Computed values

According to PBEsol, trigonal ordered Mg0.5Hg0.5O in #156 has a volume of 14.3 Å³/atom.

At the PBE+U level, tetragonal Cu6CoO4 in #137 shows a formation energy of -0.60 eV/atom.

According to rev-vdW-DF2, MoSSe in P-6m2 (+2.25% shear strain between [1-100] and [0001]) has a calculated smallest direct gap of 0.828 eV.

At the rVV10 level, trigonal WVS3Se in #156 shows a magnetic moment of 0.14 μB/atom.

Measurements on unstrained VFe (Pm-3m) find an ordered moment of 0.91 μB (for Fe, ordered alloy, average Fe moment). At the PBEsol level, CsCl-type VFe (-1.5% biaxial strain parallel to (001)) shows a density of states within about 0.2 eV of the Fermi level of 1.340 states/eV per atom, a mean Fermi velocity of 2.762 10⁵ m/s, a spin polarisation near the Fermi level of 60.90 %, a largest spin moment on one atom of 0.870 μB, an energy relative to the unstrained cell of 3.248 meV/atom and a mean in-plane stress, positive in tension of -3.066 GPa.

According to PBEsol, orthorhombic Sc3Co2Ge3 in #63 (-2% biaxial strain parallel to (001)) has a density of states within about 0.4 eV of the Fermi level of 0.641 states/eV per atom, an energy relative to the unstrained cell of 9.317 meV/atom and a mean in-plane stress, positive in tension of -4.533 GPa.

According to PBEsol, monoclinic Mn2CoNi in #10 (-1.2% biaxial strain parallel to (001)) has a longest distance from Co to its first shell of neighbours of 2.445 Å and a strain normal to the (001) plane of 0.578 %.

According to MACE-MPA-0 (machine-learned potential), rhombohedral Zr3Ge3N8 in #146 has a volume of 13.0 Å³/atom.

According to WC, MgGeN2 in R3m has a shear modulus (Hill average) of 63.15 GPa, a Young's modulus (Hill average) of 162.7 GPa, an elastic constant C11 of 234.3 GPa, an elastic constant C12 of 88.59 GPa and an elastic constant C13 of 53.84 GPa.

According to MACE-MPA-0 (machine-learned potential), orthorhombic Ba2SbNbO6 in #38 (remark: doubtful: it relaxed to a cell whose proportions differ from the given one's by over 8%) has a lowest optical phonon at the zone centre (negative if imaginary) of -74.44 cm⁻¹.

According to SevenNet-l3i5 (machine-learned potential), monoclinic Mg5ZnO6 in #12 has a volume of 9.7 Å³/atom.

At the PBEsol level, MnNi3O4 in P2/m (-1% biaxial strain in the (001) plane) (remark: doubtful: differences from other cells or methods may come from unequal k-meshes, smearings or other settings) shows a largest spin moment on one atom of 3.666 μB.